DFT results

Task: estimate the DFT (r2SCAN) result for PbNa2GeTe3Se (space group Cm).
Answer: conduction-band effective mass 0.51 mₑ

Q: What does DFT (PBEsol) give for Cd4BeSeTe4 (space group Imm2)?
A: The conduction-band effective mass is 0.08 mₑ.